DFT results

## ZrRuFeSn (space group F-43m), (110) surface, 11.1 Å film
r2SCAN results
remark: doubtful
work function φ: 4.13 eV

## lithium hexatitanate (Li2Ti6O13) (space group C2/m), indium incorporated on the titanium sublattice (site 2 of 3), 1 in 12
SevenNet-l3i5+D3(BJ) (machine-learned potential) results
ΔE_sub: 5.89 eV

## VPtSe3Te, iodine incorporated on the selenium sublattice (site 3 of 3) in a sheet, 16.7% I
WC results
electronic DOS in a window of about ±0.4 eV centered on the Fermi energy: 0.469 states/eV per atom
spin polarization around the Fermi energy: 45.32 %
cell spin magnetic moment: 1.922 Bohr magnetons
largest single-site spin moment (m_max): 1.099 Bohr magnetons

## HCrO2 (space group Cc)
r2SCAN+rVV10 results
largest single-site spin moment (m_max): 2.519 Bohr magnetons

## Pt5Ni (space group Pm)
HSE06 results
remark: doubtful
magnetic moment: 0.38 μ_B/atom

## Sr2AsPF2 (space group Pm)
PBEsol+D3(BJ) results
remark: doubtful: it includes the strain energy of another functional's geometry
SrAsF–SrPF mixing energy (Cmcm endmembers as reference): 9.126 meV atom⁻¹

## (100)-oriented BaBiS2F surface (space group P4/nmm), 6.3 Å film
LDA results
ionization potential: 4.50 eV

## CdZn3Se2Te2 (space group R3m), neutral tellurium antisite on the cadmium site, 32-atom cell, from the pure elements
WC results
remark: doubtful: it includes the strain energy of another functional's geometry
formation energy E_f: 2.56 eV